compound, space group, system, lab value, theory, result
8H-ZnS, P6₃mc, started as P63mc (form 1), ZnS (ZnS type): static permittivity 8.3, PBE, static dielectric constant κ 9.3
Ga₂B₂N₃As, Pmm2, at 2 GPa, -, HSE06@PBE, calculated minimum vertical band gap 1.530 eV